First-principles data

BeIn₂SnAs₂P₂ (space group C2), at a pressure of 2 GPa by HISS+SOC → average volume per atom 22.9 Å³/atom
Al₄BN₅ (space group R3m) by PBEsol (remark: without LO-TO splitting) → ω_max(Γ) 1103 cm^-1
CaCdZn₂S₄ (space group Amm2) by HSE06 → computed lowest direct band-gap energy E_dir 2.791 eV
MgZn₂S₃ (space group I-4m2) by PBEsol on HSE06 bands + spin-orbit coupling (remark: doubtful) → isotropically averaged electron mobility μ_e at 300 K 340.1 cm²/Vs, ab-plane electron mobility μ_e at T = 300 K 337.5 cm²/Vs, 300 K electron mobility along the crystallographic c-axis 345.2 cm²/Vs, isotropically averaged hole mobility (T = 300 K) 24.53 cm²/Vs, hole mobility perpendicular to the c axis at 300 K 25.01 cm²/Vs, hole mobility along the c axis at 300 K 23.56 cm²/Vs